When OH adsorbed on Ni/Si-terminated NiSi(111) is calculated with rev-vdW-DF2, the d_min(O–Si), adsorbate O to surface Si is 1.66 angstrom and the O-H bond length of the adsorbed species is 0.97 angstrom.

We ran optB88-vdW//r2SCAN+rVV10 on the reaction O-[C4H12NSi]* + MoO2Cl2 → O-MoOCl2(O[C4H12NSi])* at a full inhibitor layer of bis(dimethylamino)dimethylsilane (bound by SiMe2(NMe2)2 + H* → SiC4H12N* + C2H7N; 1.8 per nm²) on OH-terminated amorphous Al₂O₃ (7.2 OH nm⁻²) (1.11 nm² surface unit cell) (remark: not checked against measurements; one patch of a glass that a learned potential made; the slab has a lower form) and found that its ETS relative to the separated reactants is 0.54 eV, its activation energy from the adsorbed state is 1.99 eV and its energy of the adsorbed products relative to the separated reactants is -1.03 eV.

We ran HISS on the fluorine-on-oxygen substitutional defect in amorphous indium-gallium-zinc oxide (In:Ga:Zn molar ratio of 2:3:1) (relative to half a molecule each of F₂ and O₂, electron chemical potential at the CBM, O site with original nearest neighbours Ga at 1.87, 2.04 Å and In at 2.26, 2.41 Å) (remark: a learned potential made the glass; not checked against measurements; one site in one model; may include the glass's own relaxation) and found that its formation energy in charge state +1 is -0.26 eV and its formation energy in charge state -1 is 0.87 eV.

When interstitial H in amorphous In-Ga oxide (In:Ga = 1:2) (charge +1, as a hydroxyl whose O is bonded to Ga at 1.87 Å, In at 2.18 Å, with the next O 1.59 Å from H) is calculated with DFT-r2SCAN (remark: a learned potential made the glass; this method's wavenumbers just missed their lab check), the O-H stretching mode frequency (harmonic) is 3270 cm^-1, the O-H bond length is 0.984 angstrom and the net Bader charge of H is 0.63 e.

When an O atom (bonded to 2 In, 1 Ga and 1 Zn at 1.83 to 2.47 Å) in amorphous In-Ga-Zn-O (In:Ga:Zn = 2:2:1) (melt-quench model no. 8, without defects) is calculated with HSE06 on r2SCAN geometries (remark: such values missed their lab check; a learned potential made the glass), the oxygen-17 quadrupolar coupling C_Q is 4.27 MHz.

When iron replacing titanium (Fe_{Ti}) in tetragonal BTO is calculated with r2SCAN with HSE06 band edges (remark: the perfect host is probably unstable at 0 K; a further charge may be stable; this method missed its lab check), the most positive thermodynamically stable charge state is 1 e and the minimum stable charge q_min is -2 e.

We ran PBE0-D3(BJ)//ωB97X-D3(BJ) on the gas-phase dissociative electron attachment e⁻ + CrO2Me2 → Cr(O)Me2⁻ + O (remark: not checked against measurements; the double hybrid and the other functionals disagree) and found that its thermodynamic threshold energy at 0 K is 3.10 eV.

We ran rev-vdW-DF2 on r2SCAN+rVV10 geometries on the reaction Y-O + HF → Y-F + H-O of one molecule with one Y-O bond in amorphous-phase Y₂Si₂O₇ (one typical site: 2.22 Å bond, attacked Y with 7 O neighbors, leaving O with 1 Si and 2 Y neighbors, angles to the bond 100° and 131°) (remark: the same calculation in r2SCAN+rVV10 missed its lab check on reaction energies; a learned potential made the glass; other bonds change too; the search is unsure in glasses with a metal; the molecule falls apart with no barrier; the attacked bond doesn't fully break) and found that its energy of the product minus that of the free molecule plus the empty glass is -0.43 eV.